formula, symmetry, case, theory, result
HgZnSSe, Cm, -, CAM-B3LYP, calculated E_g 3.49 eV
ordered ZrBr2.5Cl0.5, Amm2, "Nb incorporated on the Zr sublattice (Nb_Zr), substitution level 1/8", r²SCAN+D3(BJ), substitution energy E_sub 2.66 eV
MgCd7SSe7, P3m1, "Ga incorporated on the Cd sublattice (Ga_Cd) (site 6 of 7), substitution level 1/21", optPBE-vdW, calculated widest band gap in the vicinity of the Fermi level 0.466 eV; calculated energy separation between the highest filled and lowest empty states 0.000 eV
AuCoS2 (gold cobalt sulfide), R-3m, "(11-20) face, 10.0 Å thin film", HSE06, calculated min. direct gap 1.444 eV
V2Ru3, I4/mmm, "neutral Ru vacancy (4-fold site), 25-atom cell, V-rich", PET-OMAD-S (machine-learned potential), E_form 1.13 eV
Na3CrH6 (sodium chromium hydride), R-3, -, optPBE-vdW, highest spin moment of any atom 2.839 μ_B
Ag2FeSnSe4, Pmn21, "Sb substituting for Sn, 1 in 4", r2SCAN, substitution energy E_sub 1.08 eV
NaCl-type PuTe, -, "Y incorporated on the Pu sublattice (Y_Pu), substitution level 1/16", PET-OMat-S (machine-learned potential), substitution energy E_sub -0.40 eV